| Formula | Space group | System | Functional | Remark | Result |
|---|---|---|---|---|---|
| Co$_4$Ga$_3$Sn | #166 | neutral Co monovacancy (next to 6 Co, 7 Ga and 1 Sn), calculated in a cell of 32 atoms | PBEsol | - | density of states within about 0.4 eV of the Fermi energy 0.582 states/eV per atom; spin polarization P close to the Fermi level 0.58 %; maximum site-projected spin moment 0.628 μ_B |
| ordered Rb$_{0.5}$Na$_{0.5}$MgBi | #99 | Li substituting for Mg, 1/8 substitution | r2SCAN | - | lattice parameter along the a axis 4.779 Å; cell length c 8.866 Å; average distance from the dopant site to its 4 nearest neighbors 2.980 Å; relative change in volume per atom -0.317 % |
| chalcostibite CuSbS2 | Pnma | As substituting for Cu, 1 in 8 | PET-OMAD-S+D3(BJ) (machine-learned potential) | doubtful: it relaxed to a cell whose proportions differ from the given one's by over 8% | substitution energy 2.15 eV |
| scheelite-type BaMoO4 | I41/a | Na substituting for Ba, 1 in 4 | LDA | doubtful: it includes the strain energy of another functional's geometry | substitution energy 6.02 eV |
| AlAs$_2$Ga$_2$N | #8 | neutral As monovacancy (next to 1 Al and 3 Ga), 36-site supercell, all Δμ = 0 relative to the elemental phases | HSE06 | doubtful: it includes the strain energy of another functional's geometry | E$_{form}$ 3.19 eV |
| AlGe$_2$La(001) surface | #63 | t$_{film}$ = 7.1 Å | r2SCAN | - | surface energy per unit area 0.48 J m-2 |
| AgCu$_6$Ir | #123 | neutral Cu monovacancy (next to 2 Ag, 8 Cu and 2 Ir), calculated in a cell of 32 atoms | HSE06 | - | density of states within about 0.4 eV of the Fermi energy 0.323 states/eV per atom |
| ordered ZrGe$_{0.5}$Si$_{0.5}$O$_4$ | #5 | - | PBEsol | - | formation energy per atom -2.77 eV atom⁻¹ |